Computed values

formula, symmetry, system, method, remark, incompressibility [GPa]
BaHgSi, P63/mmc, -, LDA, -, 61
BeCdHgSe3, Cm, -, HSE06, -, 58
Ru4SiGe, Pmc21, -, r2SCAN, -, 265
CoAuSn6, "R-3, rhombohedral", -, PBEsol, -, 70
RhGe2, "Fm-3m, cubic", -, PET-OMat-S (machine-learned potential), -, 119
Ti7FeN2, "Fm-3m, cubic", -, HSE06, not the ground state; doubtful, 172
Cu2HgSiSeS2Te, "Cm, monoclinic", -, SevenNet-l3i5 (machine-learned potential), -, 55
BaPd3Ni2, "P6/mmm, hexagonal", -, PET-OMat-S (machine-learned potential), -, 99
Bi2CN2O2, "P63/mmc, hexagonal", -, GAM, -, 88
MgTaAg6, "P4/mmm, tetragonal", -, PBEsol, -, 116
SrLiAs, P63/mmc, -, PET-OMAD-S (machine-learned potential), -, 40
C14H18Br2At2N2, "P-1, triclinic", -, PBEsol, -, 4
Mg3In2Sn3, "Immm, orthorhombic", -, PET-OMAD-S (machine-learned potential), -, 45
V4PbC2As, "P-6m2, hexagonal", -, PET-OMat-S (machine-learned potential), -, 146
NaAuSe, "Cmcm, orthorhombic", -, BEEF-vdW, -, 19
BiGaSeO6, P312, -, PBEsol, -, 152
WGe2, P6222, -, r2SCAN, -, 188
Fe3Co4Ga, "P4/mmm, tetragonal", -, MACE-MPA-0 (machine-learned potential), -, 205
MnIn2, P4/mmm, -, PET-OMat-S (machine-learned potential), -, 135
Zr2WAu, "P4/mmm, tetragonal", -, PBEsol, -, 159
Zr2PbB, "R-3m, rhombohedral", -, MACE-MPA-0 (machine-learned potential), -, 82
Co2IrNi3Ga2, P-4m2, -, LDA, -, 240
NbZn2In, "P4/mmm, tetragonal", at the lattice parameters of NbZn2Al, PET-MAD-S 1.6 (machine-learned potential), -, 176
CdSnSTe, "P21/m, monoclinic", -, PET-OMAD-S (machine-learned potential), -, 53